Simulation summary

With PBE, we obtain for a (1 1 0)-oriented surface of tetragonal ordered Hf0.5Zr0.5C (P4/mmm, No. 123) (9.3 Å film) a work function of 3.97 eV.
Calculations on a (1 0 0)-oriented surface of tetragonal YNi2B2C (I4/mmm, No. 139) (5.3 Å film) with RPBE yield a work function of 3.60 eV.
Calculations on a (001) slab of In (about 7 Å thick) with r2SCAN yield a work function of 4.28 eV.
Calculations on a (0 0 1)-oriented surface of FeB-type HfSi (Pnma, No. 62) (7.8 Å film) with PBEsol yield a work function of 4.09 eV.
Calculations on a (0001)-oriented surface of hexagonal CrSn2 (P6_422, No. 181) (7.4 Å film) with LDA yield a work function of 4.39 eV.
Calculations on the (010) surface of MoMn (Cmmm) (12.7 Å film) with WC (remark: doubtful) yield a work function of 4.30 eV.
With LDA, we obtain for a (0 0 1)-oriented surface of rutile VO2 (P4_2/mnm, No. 136) (4.1 Å film) a work function of 4.87 eV. Measurements on VO2 (P21/c) find a work function of 4.81 eV.
With PBEsol, we obtain for a (0 0 1)-oriented surface of cubic AuBe (P2_13, No. 198) (4.7 Å film) a work function of 4.85 eV.
Calculations on a (1 1 0)-oriented surface of tetragonal IrCuAl2 (P4/mmm, No. 123) (4.2 Å film) with PBEsol yield a work function of 4.87 eV.
Calculations on the (100) surface of TaWMo (I4mm) (4.8 Å film) with PBE yield a work function of 3.17 eV.
With PBEsol, we obtain for a (0 1 0)-oriented surface of B33 HfNi (Cmcm, No. 63) (4.9 Å film) a work function of 3.81 eV.
With r2SCAN, we obtain for a (1 0 0)-oriented surface of orthorhombic Mg2Hg (Pnma, No. 62) (6.1 Å film) a work function of 3.55 eV.